Computed values

1. tetragonal RuO2 (ruthenium oxide) (P42/mnm): MS2 spin moment at the Ru site 0.00 μB